dipolar dissociation (DD) channel e⁻ + VOBr3 → O⁻ + [VBr3]⁺ + e⁻ (gas phase)
functional: CCSD(T)//ωB97X-D3(BJ)
remark: not checked against measurements; some of this molecule's thresholds have a large triples correction
thermochemical threshold energy at 0 K: 13.36 eV

wurtzite Al0.75Sc0.25N with Ga on 16.7% of the cation sites, (0001) film at +3% biaxial strain, one quasi-random Al28Sc12Ga8N48 cell
functional: r²SCAN
remark: the same calculation in r2SCAN+rVV10 missed its lab check
optical permittivity perpendicular to c: 5.05
optical permittivity along c: 5.26